Formula	Space group	System	Method	Typical Zn–Zn NN distance [Å]	Typical distance d(Zn–Ru) to the closest Ru atom [Å]	Typical distance d(Zn–Al) to the closest Al atom [Å]	Typical Ru–Ru NN distance [Å]	Typical distance d(Ru–Al) to the closest Al atom [Å]	Typical Al–Al NN distance [Å]
AlRu	Pm-3m, No. 221	zinc atoms randomly occupying ruthenium lattice sites, 12% of Ru sites, equivalent to 6.1 per 100 total lattice sites	DFT-PBEsol	3.86	2.83	2.61	2.96	2.51	2.87